Simulation summary

With r²SCAN, we obtain for Ca2Pd4Ge3 (space group Cmce, no. 64) a permittivity at 633 nm (ε1) of -8.1 and a permittivity at 633 nm (ε2) of 14.

With r²SCAN, we obtain for Cu5In (space group P-62m) a permittivity at 633 nm (ε1) of -17 and a permittivity at 633 nm (ε2) of 5.9.

With r²SCAN, we obtain for Sc8CP3Te4 (space group R-3m, no. 166) a permittivity at 633 nm (ε1) of 8.4 and a permittivity at 633 nm (ε2) of 9.1.

Calculations on BaPt4Ge12 (space group Im-3, no. 204) with r²SCAN yield a permittivity at 633 nm (ε1) of -0.35 and a permittivity at 633 nm (ε2) of 12.

Calculations on La2Cu4Zn3Al (space group P-4m2, no. 115) with r²SCAN yield a permittivity at 633 nm (ε1) of -12 and a permittivity at 633 nm (ε2) of 13.

With r²SCAN, we obtain for Au2InGa (space group C2/m) a permittivity at 633 nm (ε1) of -33 and a permittivity at 633 nm (ε2) of 23.

Calculations on SrHfRh2 (space group P4/mmm, no. 123) with r²SCAN yield a permittivity at 633 nm (ε1) of -2.5 and a permittivity at 633 nm (ε2) of 12.

Calculations on La6TeBr8 (space group R-3, no. 148) with r2SCAN+rVV10 yield a permittivity at 633 nm (ε1) of -2.2 and a permittivity at 633 nm (ε2) of 9.8.

Calculations on Nb6PtAg (space group Pm-3) with r²SCAN yield a permittivity at 633 nm (ε1) of -7.0 and a permittivity at 633 nm (ε2) of 32.

Calculations on Ca2ZnGa3 (space group Fmmm, no. 69) with r²SCAN yield a permittivity at 633 nm (ε1) of 0.26 and a permittivity at 633 nm (ε2) of 28.

With r²SCAN, we obtain for SmCoC2 (space group Amm2, no. 38) a permittivity at 633 nm (ε1) of 5.5 and a permittivity at 633 nm (ε2) of 10.

Calculations on La2PdGa10 (space group I4/mmm, no. 139) with r²SCAN yield a permittivity at 633 nm (ε1) of -4.7 and a permittivity at 633 nm (ε2) of 29.

With r²SCAN, we obtain for Sr4Mg3Ga (space group P4/mmm) a permittivity at 633 nm (ε1) of -5.0 and a permittivity at 633 nm (ε2) of 12.

Calculations on Sn4Sb2AsSe (space group Fmm2) with r2SCAN+rVV10 yield a permittivity at 633 nm (ε1) of -8.0 and a permittivity at 633 nm (ε2) of 33.

Calculations on Pd8GaTe2 (space group C2/m, no. 12) with r²SCAN yield a permittivity at 633 nm (ε1) of -2.6 and a permittivity at 633 nm (ε2) of 18.

With r²SCAN, we obtain for YPd4In2Al (space group R-3m) a permittivity at 633 nm (ε1) of -8.1 and a permittivity at 633 nm (ε2) of 8.3.